When Co2Cu in P4/mmm, tetragonal is calculated with TPSS, the DOS near E_F (about ±0.2 eV) is 1.413 states/eV per atom, the mean Fermi velocity ⟨v_F⟩ is 2.389 10⁵ m/s, the spin polarization ratio near the Fermi energy is -82.94 % and the maximum local spin moment is 1.788 Bohr magnetons.

We ran DFT-PBEsol on Pt6Ge2Si in P-6, hexagonal (biaxially strained by -2.4% in the (11-20) plane) and found that its DOS near E_F (about ±0.2 eV) is 0.192 states/eV per atom, its strain energy is 6.144 meV/atom and its half-trace of the in-plane stress tensor (compression negative) is -2.619 GPa.

When RuNiAl2 in P4/mmm, tetragonal is calculated with DFT-PBEsol, the DOS near E_F (about ±0.2 eV) is 0.347 states/eV per atom and the mean Fermi velocity ⟨v_F⟩ is 5.341 10⁵ m/s.

When a 2D sheet of TaSnS2Se2 (-1.6% equibiaxial in-plane strain) is calculated with DFT (LDA), the DOS near E_F (about ±0.2 eV) is 0.388 states/eV per atom, the strain energy is 4.105 meV/atom and the mean in-plane 2D stress (positive = tensile) is -1.256 N/m.

When W6Mo in Fmmm, orthorhombic (biaxially strained by +1% in the (010) plane) is calculated with DFT-PBEsol, the DOS near E_F (about ±0.2 eV) is 0.501 states/eV per atom, the strain energy is 5.064 meV/atom and the half-trace of the in-plane stress tensor (compression negative) is 5.179 GPa.

When PtNi6Al in P4/mmm, tetragonal is calculated with DFT-PBEsol, the DOS near E_F (about ±0.2 eV) is 1.405 states/eV per atom, the spin polarization ratio near the Fermi energy is -57.08 % and the maximum local spin moment is 0.367 Bohr magnetons.

We ran r2SCAN+rVV10 on Ca4Cu2PbBi in R-3m, rhombohedral (constrained to the Ca4Ag2PbBi lattice) (remark: doubtful) and found that its DOS near E_F (about ±0.2 eV) is 0.276 states/eV per atom.

When Fe2Co2N in P4/mmm, tetragonal (7.5 GPa) is calculated with DFT-PBE, the DOS near E_F (about ±0.2 eV) is 0.870 states/eV per atom and the maximum local spin moment is 2.148 Bohr magnetons.